DFT results

When the (010) face of AlIn4Sb5 (#8) (9.1 Å thick) is calculated with r2SCAN, the theoretical Eg^dir is 1.201 eV.

When the (110) face of Sn4PbTe5 (#139) (9.7 Å thick) is calculated with RPBE, the theoretical Eg^dir is 0.555 eV.